DFT results

compound, system, functional, remark, reactive adsorption energy from the gas (negative if exothermic) [eV]
NH2 adsorbed on silicon (100)-(2×1) terminated with one Cl per dimer atom, "coverage 0.85 per nm², reacted: its N on 2 Si, inserted into a surface bond, and in the surface 1 Si-Si bond opened", r2SCAN+rVV10, "not checked against measurements; electrons probably enter the slab's conduction band, so it's sensitive to the cell and method; other products may be lower", -2.51